First-principles data

NiTaP in Pnma, orthorhombic, r2SCAN structure, axes b < a < c by r2SCAN + Boltzmann transport with a constant relaxation time (remark: this method missed its lab check on Hall coefficients for a constant mean free path) -> weak-field ordinary Hall coefficient at 295 K with the magnetic field along the a axis 7.23 ×10⁻¹⁰ m³/C, ordinary Hall coefficient for B ∥ b and ωcτ ≪ 1 at 295 K (RH < 0 for electrons) 28.4 ×10⁻¹⁰ m³/C, 295 K low-field ordinary Hall coefficient (B along c, electrons negative, holes positive) -18.1 ×10⁻¹⁰ m³/C, low-field ordinary Hall constant at 295 K, averaged over field directions (positive if hole-like) 5.84 ×10⁻¹⁰ m³/C
amorphous MoO3 with 4.1 OH per nm² (a model of molybdenum's native oxide), bis(2,4-dimethylpentadienyl)ruthenium adsorbed, 1.46 nm² cell by transition-state theory on HSE06-D3(BJ)//r2SCAN+rVV10 (remark: not checked against measurements; a structure isn't fully relaxed; includes a surface proton's move; its electronic state is in doubt; one patch of a glass that a learned potential made; with estimated vibrations) -> Arrhenius desorption activation energy of the intact molecule at 250 °C 1.26 eV, log10(k_des/s⁻¹) for molecular desorption at 150 °C 6.6, log10(k_des/s⁻¹) for molecular desorption at 250 °C 9.5, log10(k_des/s⁻¹) for molecular desorption at 350 °C 11.5, log10(k_des/s⁻¹) for molecular desorption at 450 °C 12.8
amorphous Ga-Zn oxide (Ga:Zn = 1:5), O atom (bonded to 4 Zn; 3.15 Å from the defect) at an O vacancy (charge +2; the missing O was bonded to 1 Ga and 2 Zn; nearest metals Zn at 2.0 Å, Ga at 2.0 Å, Zn at 2.5 Å, Zn at 3.2 Å and Ga at 3.2 Å) by DFT-r2SCAN (remark: such values missed their lab check; a learned potential made the glass; the sign means little, as η is near 1) -> ¹⁷O quadrupole coupling C_Q (eQV_zz/h) 1.22 MHz, asymmetry ηQ of the quadrupole coupling tensor 0.90
gas-phase reaction ZnMe(tBu) → ZnMe + tBu by PBE0-D3(BJ) (remark: the same calculation in ωB97M-V missed its lab check) -> bond strength as the dissociation enthalpy at T = 298 K 229.8 kJ mol⁻¹, reaction entropy at a temperature of 298 K and a pressure of 1 bar 177 J/(mol K)
pristine β-Si3N4(10-10), etch step HF(g) → F (on 1 Si) + H (on 1 N), with the surface's N-Si parted (HF splitting its H-F bond, starting over Si and N), 1.32 nm² cell by r2SCAN+rVV10 (remark: the product has a lower form; charges from the smooth valence density) -> combined Bader charge of the atoms originally in the gas phase, with the products still adsorbed -0.33 e
interstitial Ag in amorphous Na2Si2O5, mean over cells' lowest sites by PBEsol on r2SCAN geometries (remark: not checked against measurements; a learned potential made the glass; inside a band) -> (2+/+) thermodynamic transition level above the valence band edge -0.36 eV
the first transition state in the aqueous oxidation of the Ge-S bond of GeH2(OH)-SGeH3 (a cluster model of GeS2) by H2O2, 3 further explicit waters, etchant at 1 mol/L, multistep oxidation; at this point: S-O forms, O-O breaks and 2 H transfers by ωB97M-V/SMD//B3LYP-D4 (remark: probably too high, as this functional overestimates saddles with a long O-O bond) -> Wiberg bond order (WBO) of the germanium–sulfur bond to the leaving group 0.84, net atomic charge of the germanium centre from intrinsic atomic orbitals 0.93 e, q_IAO(leaving S) -0.19 e
gas-phase reaction SiH3(NC4H8) → SiH2 + pyrrolidine, NC4H8: pyrrolidino by r2SCAN-D4//PBE0-D3(BJ) (remark: not checked against measurements) -> reaction enthalpy at 298 K 295.3 kJ mol⁻¹
gold dialuminide in Fm-3m, cubic, interstitial O by RPBE (remark: not checked against measurements) -> E_f − E_f,min for O sites, Au-rich limit bounded by zero native defect formation energy 0.00 eV, E_f − E_f,min for O sites, Al-rich limit bounded by zero native defect formation energy 0.62 eV, formation energy relative to the most stable O site, at the midpoint of the chemical potential range 0.00 eV
gaseous MoS, name: molybdenum monosulfide by ωB97M-V//ωB97X-D3(BJ) (remark: spin-contaminated) -> S 3p contribution to the orbital from which the electron is removed in vertical ionisation 56 %, Mo 4d contribution to the orbital from which the electron is removed in vertical ionisation 38 %, proportion of the orbital vacated on vertical ionisation lying outside the occupied shells of the free atoms 6 %, rms radius of the orbital vacated by ionization without geometry relaxation 1.8 Å
an isolated pair of neutral Li and Cu atoms, lowest electronic state found, head-on collision, by centre-of-mass energy by scalar-relativistic LDA (remark: not checked against measurements) -> distance of closest approach at 1000 eV 0.2632 Å, distance of closest approach at 3000 eV 0.1553 Å
GaN(0001) with OH on three of every four top Ga atoms and H2O on the fourth, with adsorbed HCl, coverage 0.95 per nm², intact by rev-vdW-DF2//r2SCAN+rVV10 (remark: not checked against measurements; the slab has an unscreened polarization field; the surface is metastable, as it has a lower form; at best metastable, as a reacted form is lower in r2SCAN+rVV10) -> Ead (negative values indicate attraction to the surface) -0.42 eV
wurtzite AlN with Ca on 8.33% of the cation sites and Hf on 8.33% of the cation sites, (0001) film at -1% biaxial strain, one quasi-random Al40Ca4Hf4N48 cell by DFT-r2SCAN (remark: the same calculation in r2SCAN+rVV10 missed its lab check) -> ε∞ perpendicular to c 4.57, electronic contribution-only relative permittivity ε∞,33, 3 ∥ c 4.80
bare W(110) surface, reaction Hf(NO3)4 → HfN4O12* (with its ring open) at a full inhibitor layer of aniline (bound by aniline → C6H6N* + ½ H2; 2.0 per nm²), less one molecule per cell,, 1.48 nm² cell, gas at 10 Pa by transition-state theory on r2SCAN+rVV10 (remark: not checked against measurements; an upper limit; with estimated vibrations) -> log10 of the reactive sticking coefficient at 250 °C 0.0
ruthenium monoaluminide in Pm-3m, cubic, Mn dopant on a Ru site by PBEsol on r2SCAN geometries (remark: not checked against measurements) -> Mn impurity formation energy, referenced to bulk Mn and bulk Ru 0.50 eV
V6C5 in P3_112, trigonal by r2SCAN+rVV10//rev-vdW-DF2 (remark: not checked against measurements) -> formation enthalpy at 298 K including harmonic vibrational contributions -0.702 eV/atom
the reaction AlH3Cl* → AlH2Cl* + H* on Ir(111) by rev-vdW-DF2 (remark: this method missed its lab check; a bond is so stretched that an adsorbate may be little more than its pieces; no saddle was found on the path) -> energy of the highest point on the proposed path relative to the adsorbed reactant 0.14 eV
one Cu atom on suspended graphene containing a single C vacancy by r2SCAN+rVV10 (remark: not checked against measurements; leaving the opening costs more) -> through-sheet diffusion barrier from where the atom lands 1.02 eV
phenol adsorbed on bare anatase TiO2(101), coverage 0.86 per nm², intact by rev-vdW-DF2//r2SCAN+rVV10 -> Ead (negative values indicate attraction to the surface) -0.98 eV
BPSG dielectric containing three boron and two phosphorus atoms per 14 silicon atoms (represented by Si28B6P4O75), reaction B-O + H2 → B-H + H-O of one molecule with one B-O bond, at one 1.37 Å bond picked as typical, with the attacked B bonded to 3 O, and the leaving O to 1 B and 1 Si at an angle of 138° to the bond, before the molecule comes by r2SCAN+rVV10 (remark: the glass is a bond-switching model) -> net Bader charge of the boron atom under attack 2.44 e, atoms-in-molecules (AIM) net charge of the leaving oxygen -1.64 e
the gas-phase ion-pair formation e⁻ + MoCpMe → MoCp⁺ + CH3⁻ + e⁻ by r2SCAN-D4//ωB97X-D3(BJ) (remark: not checked against measurements) -> thermodynamic threshold (T = 0 K) 8.88 eV
interstitial Co in amorphous CaMgSi2O6, charge 0, mean over cells' lowest sites by HSE06 on r2SCAN geometries (remark: not checked against measurements; a learned potential made the glass) -> formation energy with μ_Co set to the energy of an isolated Co atom -1.32 eV
amorphous SiO2 surface with 4.1 OH nm⁻², etch step (*O)SiF3 + HCl(g) → *OH + SiClF3(g) (HCl breaking the last Si-O back bond; once the site has reacted with 2 HF), at a site where one Si atom starts bonded to F at 1.56, F at 1.57, F at 1.57, O at 1.60 Å, 1.45 nm² cell by transition-state theory on RPBE//r2SCAN+rVV10 (remark: r2SCAN+rVV10 missed its lab check on barriers; one patch of a glass that a learned potential made; one site of one small amorphous model; the surface is metastable, as it has a lower form) -> log10 of the reaction rate per free site (s⁻¹) from the gas at 1 Torr and 25 °C -20.3, log10 of the reaction rate per free site (s⁻¹) from the gas at 1 Torr and 250 °C -10.7, log10 of the reaction rate per free site (s⁻¹) from the gas at 1 Torr and 600 °C -5.6
the aqueous conversion of [FeF(OH)(H2O)4] (octahedral, quintet) to [FeF(OH)(H2O)2] (tetrahedral, quintet), balanced by liquid water by r2SCAN-D4/SMD//B3LYP-D4 with no outer waters (remark: not checked against measurements) -> change in standard Gibbs free energy at 25 °C -0.8 kJ mol⁻¹